Computed values

Crystal & Symmetry & System & experiment & Theory & Remark & Surface energy per unit area [J m⁻²] \\
\hline
TlGaSe2 (thallium gallium diselenide) & #140 & (100) face, 11.7 Å thick layer & - & MACE-MPA-0 (machine-learned potential) & - & 0.14 \\
Tl3Br2I & P-6m2 & (11-20) surface, 6.8 Å film & - & PBEsol & - & 0.15 \\
TiO2 (titania) & #62 & (001) face, 9.0 Å thick layer & TiO2 (rutile, P42/mnm): mean surface energy 2.2 J/m² (surface enthalpy) & CHGNet 0.3.0 (machine-learned potential) & - & 0.69 \\
RbC8 (rubidium graphite) & #191 & (10-10) face, 8.5 Å thick layer & - & PET-OMat-S (machine-learned potential) & - & 2.50 \\
Re1 S1 Te1 & #216 & (001) face, 5.1 Å thick layer & - & RPBE & doubtful: it includes the strain energy of another functional's geometry & 0.36 \\
ordered PbTe0.5S0.5 & #166 & (11-20) face, 8.9 Å thick layer & - & r2SCAN & doubtful: it includes the strain energy of another functional's geometry & 0.27 \\
rutile stannic oxide & - & (100) face, 11.9 Å thick layer & - & PBEsol & - & 1.30 \\
Cd1 Pb1 Se1 Te1 & #156 & (11-20) face, 9.2 Å thick layer & - & PBEsol & - & 0.18 \\
ScAlO3 (scandium aluminate) & #12 & (100) face, 12.3 Å thick layer & - & PBEsol & - & 0.61 \\
Cd3 S2 Te1 & #164 & (11-20) face, 4.0 Å thick layer & - & MACE-MPA-0 (machine-learned potential) & - & 0.06 \\
C1 Ge1 Si4 & #2 & (110) face, 9.2 Å thick layer & - & PBEsol & - & 1.90 \\
YNbO4 (yttrium niobate) & #13 & (010) face, 10.8 Å thick layer & - & SevenNet-0 (machine-learned potential) & - & 1.07 \\
AlHfN2F & P-6m2 & (11-20) surface, 11.6 Å film & - & PBE & - & 1.12 \\
B2 Fe1 Ni1 & #26 & (010) face, 11.8 Å thick layer & - & r2SCAN & doubtful: it includes the strain energy of another functional's geometry & 2.94 \\
C3 Nb2 Ta1 & #71 & (010) face, 6.7 Å thick layer & - & r2SCAN & doubtful: it includes the strain energy of another functional's geometry & 1.58 \\
O6 Sc1 Sr2 V1 & #87 & (100) face, 5.5 Å thick layer & - & LDA & doubtful: it includes the strain energy of another functional's geometry & 1.19 \\
MgSiO3 (magnesium metasilicate) & #12 & (100) face, 18.5 Å thick layer & - & PBEsol & - & 0.25 \\
Cu (copper) & #225 & (110) face, 6.2 Å thick layer & Cu (Fm-3m): mean surface energy 1.65 J/m² (solid-vapor) & WC & doubtful: it includes the strain energy of another functional's geometry & 1.88 \\
KO3Br & R3m & (11-20) surface, 14.8 Å film & - & PBEsol & - & 0.16 \\
3C-gallium(III) phosphide & - & (110) face, 9.7 Å thick layer & surface energy 1.5 J/m² (single crystal, (110) face, indentation bend fracture) & PET-OMAD-S (machine-learned potential) & - & 0.88 \\
Fe2RhCo & P4/mmm & (110) surface, 6.1 Å film & - & PBEsol & - & 2.41 \\
Pb1 Sr1 & #63 & (010) face, 18.3 Å thick layer & - & PBE & doubtful: it includes the strain energy of another functional's geometry & 0.30 \\
CuSe2 & Pnnm & (010) surface, 15.6 Å film & - & PBEsol & doubtful: it includes the strain energy of another functional's geometry & 0.33 \\
Os2P2NCl & Pc & (010) surface, 11.2 Å film & - & LDA & - & 0.61 \\
orthorhombic CsPbBr3 & Pnma & (010) surface, 9.1 Å film & - & PBEsol & - & 0.18 \\
Cr1 Si2 Ti1 & #44 & (100) face, 7.4 Å thick layer & - & MACE-MPA-0 (machine-learned potential) & - & 1.94 \\
WMoSi4 & C2/m & (100) surface, 11.7 Å film & - & PET-OMat-S (machine-learned potential) & - & 2.19 \\
bcc Fe & Im-3m & (001) surface, 10.1 Å film & Fe (bcc, Im-3m): mean surface energy 2.1 J/m² & PBEsol & - & 2.96 \\
As1 I1 Ni2 & #187 & (11-20) face, 7.5 Å thick layer & - & LDA & - & 0.67 \\
InGa2As3 & I-4m2 & (100) surface, 8.3 Å film & - & RPBE & doubtful: it includes the strain energy of another functional's geometry & 0.43 \\
Sc3In2AlN6 & C2/m & (100) surface, 4.8 Å film & - & PBEsol & - & 2.18 \\
Co1 Ni1 Si2 & #4 & (100) face, 8.9 Å thick layer & - & PBE & - & 1.93 \\